Simulation summary

Mg2TeSe (P-4m2); HSE06 hybrid DFT; calculated direct band gap 2.84 eV
YAlO3 (No. 206); HSE06 hybrid DFT; calculated direct band gap 6.16 eV
Os3AsP5 (No. 31); r²SCAN+rVV10; calculated direct band gap 1.19 eV
Cr2TiO8 (No. 164); HSE06 hybrid DFT; calculated direct band gap 2.78 eV
InOF (No. 59); HSE06 hybrid DFT; calculated direct band gap 3.18 eV; bandgap calculated with spin–orbit coupling (SOC) 3.01 eV
KNiPO4 (No. 33); r²SCAN+U; calculated direct band gap 3.55 eV
Nd3Si6N11 (No. 100); HSE06 hybrid DFT (remark: 4f levels left out); calculated direct band gap 4.15 eV
Sr(HS2)(SH) (No. 4); HSE06 hybrid DFT; calculated direct band gap 2.59 eV; bandgap calculated with spin–orbit coupling (SOC) 2.59 eV
InN (No. 58); HSE06 hybrid DFT; calculated direct band gap 0.68 eV [measured: InN (P63mc): band gap = 0.67 eV]
BaThS3 (No. 63); HSE06 hybrid DFT; calculated direct band gap 2.96 eV; bandgap calculated with spin–orbit coupling (SOC) 2.77 eV
MnAs2O6 (No. 162); r²SCAN+U; calculated direct band gap 2.77 eV; bandgap calculated with spin–orbit coupling (SOC) 2.66 eV
Sr7Zr(BO3)6 (R-3); r2SCAN meta-GGA; calculated direct band gap 4.71 eV
Na2W2O7 (No. 14); HSE06 hybrid DFT; calculated direct band gap 4.26 eV
KCaBiF6 (Cmcm); HSE06 hybrid DFT; calculated direct band gap 5.96 eV
La2Ta2O7Br2 (C2/m); r2SCAN meta-GGA; calculated direct band gap 2.71 eV
USc6C6 (No. 148); HSE06 hybrid DFT; calculated direct band gap 0.83 eV